Simulation summary

| Formula | Symmetry | Case | Functional | Result |
|---|---|---|---|---|
| Si₈Ti₃Zr | Amm2, orthorhombic | uniaxial strain ∥ [100]: -0.75% | PBEsol | energy relative to the unstrained cell 0.659 meV/atom; uniaxial stress, positive in tension -2.019 GPa |
| rhombohedral Sb | R-3m | at 1.5 GPa | PBE+D3(BJ) | lowest optical phonon at the zone centre (negative if imaginary) 89.35 cm⁻¹ |